Calculated properties

non-crystalline InGaZnO₄ formed by cooling at 3 kelvin per picosecond, O atom (bonded to 1 In, 1 Ga and 2 Zn at 1.83 to 2.63 Å), quenched sample no. 8, free of defects by r²SCAN with semicore states (remark: such values missed their lab check; a learned potential made the glass) -> C_Q(¹⁷O) -4.31 MHz
In-Ga-Zn oxide (amorphous, 2:1:1 metal atomic ratio), O atom (bonded to 4 In; 2.96 Å from the defect) at interstitial H (charge +1; as a hydroxyl; nearest metals Zn at 2.3 Å, In at 2.6 Å, In at 2.7 Å, In at 2.9 Å and In at 2.9 Å) by HSE06 on r²SCAN geometries (remark: such values missed their lab check; a learned potential made the glass) -> C_Q(¹⁷O) -2.80 MHz
In-Ga-Zn oxide (amorphous, 5:1:3 metal atomic ratio), O atom (bonded to 2 In, 1 Ga and 1 Zn; 2.94 Å from the defect) at an O vacancy (charge +2; the missing O was bonded to 1 Ga and 2 Zn; nearest metals Zn at 2.4 Å, Ga at 2.5 Å, Zn at 2.7 Å, Zn at 3.0 Å and Zn at 3.4 Å) by DFT (r2SCAN) (remark: such values missed their lab check; a learned potential made the glass; includes a lasting rearrangement of the glass; the sign means little, as η is near 1) -> C_Q(¹⁷O) -2.53 MHz, asymmetry parameter η of the electric field gradient tensor 0.92
In-Ga-Zn oxide (amorphous, 1:1:4 metal atomic ratio), O atom (bonded to 4 Zn; to 3 Zn without the defect; 3.60 Å from the defect) at an O vacancy holding two H (charge 0; as two H on metals; the missing O was bonded to 4 Zn; nearest metals Zn at 1.9 Å, Zn at 2.0 Å, Zn at 2.1 Å, Zn at 2.1 Å and Zn at 3.7 Å) by HSE06 on r²SCAN geometries (remark: such values missed their lab check; a learned potential made the glass; includes a lasting rearrangement of the glass; the sign means little, as η is near 1) -> C_Q(¹⁷O) 1.80 MHz
amorphous In-Ga-O with In:Ga = 3:1, O atom (bonded to 2 In and 1 Ga; 3.28 Å from the defect) at interstitial H (charge +1; as a hydroxyl; nearest metals In at 2.6 Å, In at 2.7 Å, In at 2.8 Å, Ga at 2.9 Å and In at 3.5 Å) by DFT (r2SCAN) (remark: such values missed their lab check; a learned potential made the glass) -> C_Q(¹⁷O) 5.64 MHz, asymmetry parameter η of the electric field gradient tensor 0.20
In-Ga-Zn oxide (amorphous, 1:3:2 metal atomic ratio), O atom (bonded to 2 Ga and 1 Zn; 3.71 Å from the defect) at interstitial H (charge -1; as a hydroxyl; nearest metals Ga at 2.4 Å, Zn at 2.6 Å, In at 3.0 Å, Ga at 3.1 Å and Zn at 3.3 Å) by LAK on r²SCAN geometries (remark: such values missed their lab check; a learned potential made the glass; metals trap two of the electrons, and in HSE06 such forms are almost never as stable as charge +1; includes a lasting rearrangement of the glass) -> C_Q(¹⁷O) 4.15 MHz
amorphous In-Zn-O with In:Zn = 5:1, O atom (bonded to 2 In and 2 Zn at 1.98 to 2.18 Å), quenched sample no. 1, free of defects by LAK on r²SCAN geometries (remark: such values missed their lab check; a learned potential made the glass; the sign means little, as η is near 1) -> C_Q(¹⁷O) 1.98 MHz
In-Ga-Zn oxide (amorphous, 4:2:3 metal atomic ratio), O atom (bonded to 4 In; 3.27 Å from the defect) at interstitial H (charge -1; as a hydroxyl; nearest metals In at 2.3 Å, In at 2.5 Å, Zn at 2.5 Å, In at 2.6 Å and In at 2.8 Å) by DFT (r2SCAN) (remark: such values missed their lab check; a learned potential made the glass; metals trap two of the electrons, and in HSE06 such forms are almost never as stable as charge +1) -> C_Q(¹⁷O) -1.85 MHz, asymmetry parameter η of the electric field gradient tensor 0.29
In-Ga-Zn oxide (amorphous, 1:4:1 metal atomic ratio), O atom (neighbours Ga at 1.86 Å (which has 4 O), Ga at 1.88 Å (4 O), Zn at 1.99 Å (3 O); 2.93 Å from the defect) at an O vacancy holding one H (charge +1; as H on metal; the missing O was bonded to 1 In and 2 Ga; nearest metals Zn at 2.0 Å, In at 2.3 Å, Ga at 2.7 Å, Ga at 3.1 Å and Ga at 3.4 Å) by HSE06 on r²SCAN geometries (remark: such values missed their lab check; a learned potential made the glass; includes a lasting rearrangement of the glass) -> C_Q(¹⁷O) 4.64 MHz, asymmetry parameter η of the electric field gradient tensor 0.33
amorphous In-Zn-O with In:Zn = 1:3, O atom (bonded to 3 In and 1 Zn; 3.41 Å from the defect) at an O vacancy holding one H (charge -1; as H on metal; the missing O was bonded to 2 In and 2 Zn; nearest metals Zn at 1.8 Å, In at 2.0 Å, In at 2.3 Å, Zn at 2.4 Å and Zn at 3.3 Å) by LAK on r²SCAN geometries (remark: such values missed their lab check; a learned potential made the glass; it may ionize in a larger cell; metals trap two of the electrons, and in HSE06 such forms are almost never as stable as charge +1; the sign means little, as η is near 1) -> C_Q(¹⁷O) 1.31 MHz
amorphous In-Ga-O with In:Ga = 2:1, O atom (bonded to 4 In; 3.19 Å from the defect) at an O vacancy holding two H (charge 0; as two H on metals; the missing O was bonded to 4 In; nearest metals In at 2.1 Å, In at 2.2 Å, In at 2.6 Å, In at 2.6 Å and In at 3.5 Å) by HSE06 on r²SCAN geometries (remark: such values missed their lab check; a learned potential made the glass) -> C_Q(¹⁷O) 2.64 MHz
In-Ga-Zn oxide (amorphous, 2:2:1 metal atomic ratio), O atom (bonded to 1 In, 2 Ga and 1 Zn; 2.75 Å from the defect) at interstitial H (charge -1; as H on metal; nearest metals Ga at 1.6 Å, In at 2.7 Å, Zn at 2.8 Å, In at 3.1 Å and Ga at 3.5 Å) by LAK on r²SCAN geometries (remark: such values missed their lab check; a learned potential made the glass; usually not the lowest form at this charge; includes a lasting rearrangement of the glass; the sign means little, as η is near 1) -> C_Q(¹⁷O) -1.86 MHz
amorphous In-Ga-O with In:Ga = 1:1, O atom (bonded to 3 In and 1 Ga; 3.01 Å from the defect) at an O vacancy holding two H (charge 0; as two H on metals; the missing O was bonded to 1 In and 2 Ga; nearest metals Ga at 1.9 Å, Ga at 2.0 Å, In at 2.2 Å, In at 3.5 Å and Ga at 3.7 Å) by HSE06 on r²SCAN geometries (remark: such values missed their lab check; a learned potential made the glass; the sign means little, as η is near 1) -> C_Q(¹⁷O) -1.98 MHz
amorphous Ga-Zn-O with Ga:Zn = 1:1, O atom (bonded to 3 Ga; 3.08 Å from the defect) at an O vacancy holding two H (charge 0; as two H on metals; the missing O was bonded to 2 Ga and 1 Zn; nearest metals Ga at 1.8 Å, Zn at 1.9 Å, Ga at 2.2 Å, Zn at 3.2 Å and Ga at 3.2 Å) by LAK on r²SCAN geometries (remark: such values missed their lab check; a learned potential made the glass) -> C_Q(¹⁷O) 5.27 MHz
In-Ga-Zn oxide (amorphous, 10:1:1 metal atomic ratio), O atom (bonded to 2 In and 1 Ga at 1.80 to 2.22 Å), quenched sample no. 4, free of defects by HSE06 on r²SCAN geometries (remark: such values missed their lab check; a learned potential made the glass; the sign means little, as η is near 1) -> C_Q(¹⁷O) 3.54 MHz
amorphous In-Zn-O with In:Zn = 1:1, O atom (bonded to 2 In and 2 Zn at 1.97 to 2.25 Å), quenched sample no. 1, free of defects by r²SCAN with semicore states (remark: such values missed their lab check; a learned potential made the glass) -> C_Q(¹⁷O) 0.70 MHz
amorphous In-Ga-Zn oxide (In:Ga:Zn = 5:1:6), O atom (bonded to 3 In and 1 Zn; 3.64 Å from the defect) at interstitial H (charge +1; as a hydroxyl; nearest metals Zn at 2.5 Å, In at 2.6 Å, In at 2.7 Å, In at 3.1 Å and Ga at 3.2 Å) by HSE06 on r²SCAN geometries (remark: such values missed their lab check; a learned potential made the glass; the sign means little, as η is near 1) -> C_Q(¹⁷O) -2.41 MHz
In-Ga-Zn oxide (amorphous, 2:3:1 metal atomic ratio), O atom (neighbours Ga at 1.90 Å (which has 5 O), Ga at 2.01 Å (5 O), In at 2.17 Å (6 O), Ga at 2.19 Å (5 O); 2.4 Å from the defect) at an O vacancy (charge +2; the missing O was bonded to 1 In and 2 Ga; nearest metals In at 2.1 Å, Ga at 2.3 Å, Ga at 2.5 Å, Ga at 2.6 Å and Ga at 3.5 Å) by LAK on r²SCAN geometries (remark: such values missed their lab check; a learned potential made the glass) -> C_Q(¹⁷O) 4.14 MHz, asymmetry parameter η of the electric field gradient tensor 0.16
amorphous In-Zn-O with In:Zn = 1:2, O atom (bonded to 1 In and 4 Zn; to 1 In and 3 Zn without the defect; 3.25 Å from the defect) at interstitial H (charge -1; as a hydroxyl; nearest metals Zn at 2.3 Å, Zn at 2.6 Å, Zn at 2.6 Å, Zn at 2.6 Å and Zn at 2.7 Å) by LAK on r²SCAN geometries (remark: such values missed their lab check; a learned potential made the glass; it may ionize in a larger cell; metals trap two of the electrons, and in HSE06 such forms are almost never as stable as charge +1; the sign means little, as η is near 1) -> C_Q(¹⁷O) -2.07 MHz
Ga₂O₃ in the amorphous phase, O atom (bonded to 3 Ga at 1.80 to 2.14 Å) (the higher in coupling of 2 such), quenched sample no. 4, free of defects by DFT (r2SCAN) (remark: such values missed their lab check; a learned potential made the glass) -> C_Q(¹⁷O) 5.41 MHz, asymmetry parameter η of the electric field gradient tensor 0.48
amorphous Ga-Zn oxide (Ga:Zn = 2:1), O atom (bonded to 2 Ga and 2 Zn; 3.82 Å from the defect) at interstitial H (charge -1; as a hydroxyl; nearest metals Ga at 2.4 Å, Ga at 2.4 Å, Ga at 2.5 Å, Ga at 2.5 Å and Ga at 2.6 Å) by HSE06 on r²SCAN geometries (remark: such values missed their lab check; a learned potential made the glass; metals trap two of the electrons, and in HSE06 such forms are almost never as stable as charge +1) -> C_Q(¹⁷O) -2.97 MHz
In-Ga-Zn oxide (amorphous, 1:1:2 metal atomic ratio), O atom (bonded to 1 Ga and 2 Zn; 3.84 Å from the defect) at an O vacancy (charge 0; the missing O was bonded to 2 In and 2 Zn; nearest metals Zn at 1.7 Å, In at 1.7 Å, In at 2.3 Å, Zn at 3.0 Å and Ga at 3.5 Å) by HSE06 on r²SCAN geometries (remark: such values missed their lab check; a learned potential made the glass; the structure isn't a minimum in HSE06) -> C_Q(¹⁷O) 4.52 MHz
In-Ga-Zn oxide (amorphous, 3:1:1 metal atomic ratio), O atom (bonded to 2 In and 2 Zn; 3.41 Å from the defect) at an O vacancy (charge 0; the missing O was bonded to 3 In and 1 Ga; nearest metals In at 1.7 Å, Ga at 1.7 Å, In at 2.6 Å, In at 2.8 Å and In at 3.5 Å) by HSE06 on r²SCAN geometries (remark: such values missed their lab check; a learned potential made the glass; the sign means little, as η is near 1) -> C_Q(¹⁷O) -3.13 MHz
In-Ga-Zn oxide (amorphous, 1:3:6 metal atomic ratio), O atom (bonded to 1 Ga and 3 Zn; to 1 Ga and 2 Zn without the defect; 2.94 Å from the defect) at interstitial H (charge -1; as a hydroxyl; nearest metals Zn at 2.4 Å, Zn at 2.4 Å, Zn at 2.6 Å, Ga at 2.7 Å and Ga at 2.8 Å) by DFT (r2SCAN) (remark: such values missed their lab check; a learned potential made the glass; metals trap two of the electrons, and in HSE06 such forms are almost never as stable as charge +1; includes a lasting rearrangement of the glass) -> C_Q(¹⁷O) -3.80 MHz, asymmetry parameter η of the electric field gradient tensor 0.52
In-Ga-Zn oxide (amorphous, 2:1:2 metal atomic ratio), O atom (bonded to 1 In, 1 Ga and 1 Zn; 3.47 Å from the defect) at interstitial H (charge -1; as a hydroxyl; nearest metals Zn at 2.3 Å, Ga at 2.5 Å, Ga at 2.5 Å, Zn at 2.6 Å and Zn at 2.8 Å) by LAK on r²SCAN geometries (remark: such values missed their lab check; a learned potential made the glass; metals trap two of the electrons, and in HSE06 such forms are almost never as stable as charge +1) -> C_Q(¹⁷O) 4.97 MHz
amorphous Ga-Zn oxide (Ga:Zn = 1:2), O atom (bonded to 3 Zn; 3.28 Å from the defect) at interstitial H (charge -1; as H on metal; nearest metals Zn at 1.7 Å, Zn at 1.7 Å, Zn at 2.8 Å, Ga at 2.8 Å and Zn at 3.1 Å) by HSE06 on r²SCAN geometries (remark: such values missed their lab check; a learned potential made the glass; usually not the lowest form at this charge) -> C_Q(¹⁷O) 3.84 MHz
amorphous In-Ga-O with In:Ga = 1:2, O atom (bonded to 3 Ga; 3.08 Å from the defect) at interstitial H (charge +1; as a hydroxyl; nearest metals Ga at 2.5 Å, Ga at 2.6 Å, In at 2.7 Å, Ga at 2.7 Å and In at 2.9 Å) by LAK on r²SCAN geometries (remark: such values missed their lab check; a learned potential made the glass; includes a lasting rearrangement of the glass) -> C_Q(¹⁷O) 6.65 MHz